1. slab model of the orthorhombic Pbcn ZrO2 (100) surface (free-standing, 5 cation layers), indexed on a 5.0 × 5.6 × 5.2 Å cell, bare: r2SCAN+rVV10 (remark: not checked against measurements; the Pbcn crystal isn't quite a minimum; it may have no barrier to the lower form; only metastable) cation sublattice layer spacing L1–L2 (L1 at the surface, both faces averaged) 2.253 angstrom, cation sublattice layer spacing L2–L3 (L1 at the surface, both faces averaged) 2.588 angstrom
2. SiH2(NMe2)2 adsorbed on hydroxylated monoclinic HfO2(-111), with 2.3 terminal OH and 2.3 bridging OH per nm², coverage 0.76 per nm², intact: r2SCAN+rVV10 (remark: a bond of the surface opens) shortest bond length between an N atom of the adsorbate and an Hf atom of the surface 2.44 angstrom, shortest bond length between an H atom of the adsorbate and an Hf atom of the surface 2.02 angstrom, shortest bond length between an Si atom of the adsorbate and an O atom of the surface 1.72 angstrom, largest adsorption-induced change in Si-H bond length 0.132 angstrom, largest adsorption-induced change in Si-N bond length 0.104 angstrom, largest adsorption-induced change in C-N bond length 0.041 angstrom
3. clean molybdenum (110) surface, reaction C4H4N* + H2 → pyrrole + H* at a full inhibitor layer of pyrrole (bound by pyrrole → C4H4N* + ½ H2; 4.6 per nm²), 1.54 nm² cell: r2SCAN+rVV10 (remark: this method missed its lab check on layers' densities and losses) reaction energy from the separated reactants to the adsorbed products -0.28 eV, ΔE_rxn (separated reactants → separated products) 0.35 eV, byproduct desorption energy, E_des 0.63 eV
4. *CHNH → *CNH + *H over Ru(10-15): optB88-vdW//rev-vdW-DF2 (remark: the same calculation in rev-vdW-DF2 missed its lab check) activation barrier relative to the adsorbed reactant 0.16 eV